1. CuGePS in R3m, rhombohedral, p-type transport: HSE06 + SOC S at carrier concentration 1e+18 cm⁻³ and T = 600 K 540 uV/K, S at carrier concentration 1e+19 cm⁻³ and T = 600 K 398 uV/K, S at carrier concentration 1e+20 cm⁻³ and T = 600 K 209 uV/K, S at carrier concentration 1e+21 cm⁻³ and T = 600 K 70 uV/K
2. SrRu2O6 in P-31m: DFT-r2SCAN maximum phonon frequency 661 cm-1, ⟨ωph⟩ 359 cm-1, Debye temperature from the mean phonon frequency 689 K, maximum phonon gap 91 cm-1, zero-point energy correction 66.8 meV/atom, specific heat cv at 298 K 0.442 J/(g K)
3. alpha-bismuth tetratitanate: DFT-r2SCAN maximum phonon frequency 957 cm-1, frequency of the uppermost LO branch as q → 0 957 cm-1, ⟨ωph⟩ 350 cm-1, Debye temperature from the mean phonon frequency 671 K, maximum phonon gap 29 cm-1, zero-point energy correction 65.0 meV/atom
4. Ba3MgIr2O9 in P-3m1, trigonal, at 300 K: DFT-r2SCAN (remark: metallic, and in good metals electrons carry most of the heat; the lattice part leaves out scattering by electrons, so may be too high) κL,a 6.6 W/m·K, lattice thermal conductivity along the b axis 6.6 W/m·K, κph ∥ c 5.7 W/m·K
5. C12H12Br2CdN2O2 in P-1, triclinic: r²SCAN+rVV10 and r²SCAN frequency of the strongest IR mode 1636 cm-1, integrated intensity of the strongest infrared absorption band 1106 km/mol, sum of IR intensities 4117 km/mol, highest polar LO phonon frequency 3199 cm-1
6. MgMnSc4S8 in R3m, rhombohedral, at 600 K: DFT-r2SCAN phonon frequency below which 50% of the heat is carried 46 cm-1, phonon frequency below which 90% of the heat is carried 129 cm-1
7. Cu2InGaO4 in P-3m1, trigonal, conduction-band electrons: HSE06 + SOC maximum PF/τ at 300 K 2.8 ×10¹⁰ W/(m K² s), maximum PF/τ at 600 K 7.6 ×10¹⁰ W/(m K² s), maximum PF/τ at 900 K 13 ×10¹⁰ W/(m K² s)
8. laihunite (Fe3Si2O8): r²SCAN+U root-mean-square displacement of oxygen atoms along a at 298 K 0.081 Å, b-axis RMS displacement of O at 298 K 0.074 Å, u_rms of O along c at 298 K 0.076 Å
9. MgSi2B12 in Pnma, electrons: HSE06 + SOC S at carrier concentration 1e+18 cm⁻³ and T = 600 K -604 uV/K, S at carrier concentration 1e+19 cm⁻³ and T = 600 K -407 uV/K, S at carrier concentration 1e+20 cm⁻³ and T = 600 K -216 uV/K, S at carrier concentration 1e+21 cm⁻³ and T = 600 K -75 uV/K
10. CuAuIn2S4 in Fmm2, orthorhombic: DFT-r2SCAN maximum thickness-shear electromechanical coupling coefficient k² 3.7 %, maximum clamped-film piezoelectric constant e31,f 0.26 C/m², maximum thin-film energy harvesting figure of merit 0.66 GPa
11. CdAsP in I212121, holes: r²SCAN + SOC (remark: The undoped crystal's own electrons and holes change the coefficient by 10 μV/K or more up to 10¹⁸ per cm³ at 900 K, and the second set's often at heavier doping and lower temperature too. Those values hang on the gap, and on giving electrons and holes the same relaxation time. r2SCAN usually makes a gap too narrow. HSE06 gives these bands a gap of 1.16 eV) maximum PF/τ at 300 K 10 ×10¹⁰ W/(m K² s), maximum PF/τ at 600 K 27 ×10¹⁰ W/(m K² s), maximum PF/τ at 900 K 44 ×10¹⁰ W/(m K² s)
12. 1:2 ordered perovskite barium magnesium niobate: DFT-r2SCAN specific heat cv at 298 K 0.395 J/(g K)